CSi3 (space group P-4m2) / GGA-PBE / D(E) averaged from about 0.4 eV below to about 0.4 eV above EF: 0.125 states/eV per atom